First-principles data

[r2SCAN meta-GGA] tantalum digermanide [Fddd]: resistivity at 300 K = 38 μΩ cm [measured: TaGe2 (P6222): resistivity = 70.5 μΩ cm (298 K)]
[r2SCAN meta-GGA] AgCu6Ge [P-6m2]: resistivity at 300 K = 9 μΩ cm
[DFT (PBEsol)] ZrRhPtPd [Pmmm]: resistivity at 300 K = 18 μΩ cm
[r2SCAN meta-GGA] MgScAg2 [Fm-3m]: resistivity at 300 K = 14 μΩ cm